Calculations on a Sn atom (in Cl2Sn; bonded to 2 Cl, and to 2 O of the surface) of the adsorbed product of the step O-H* + O-SnCl3* → (O)2SnCl2* + HCl (earlier: SnCl4 binds at O-H and loses Cl as HCl) on OH-terminated amorphous SiO₂ (4.1 OH nm⁻²) (surface coverage 0.69 nm⁻²) with r2SCAN ΔSCF on r2SCAN+rVV10 geometries (remark: not checked against measurements; one small patch, and a learned potential made the glass; the surface is metastable, as it has a lower form; the product may have lower forms) yield a Sn 3d5/2 core-level shift with respect to Sn bound to 4 Cl atoms in gaseous SnCl₄ of -0.92 eV, a Sn 3d5/2 BE shift, initial-state part (reference: Sn bonded to 4 Cl in gas-phase SnCl₄) of -0.43 eV and an electronic relaxation part of the tin 3d5/2 XPS shift, referenced to Sn attached to 4 Cl in SnCl₄ vapour of -0.49 eV.